DFT results

With HSE06+D3(BJ), we obtain for a 2D form of ordered GaTe₀.₂₅Se₀.₂₅S₀.₅ (+0.75% uniaxial strain along the shortest lattice vector) a calculated Eg (direct) of 2.435 eV.
Calculations on RbN₃ in R3̄m, no. 166 with HSE06 yield a calculated Eg (direct) of 5.529 eV.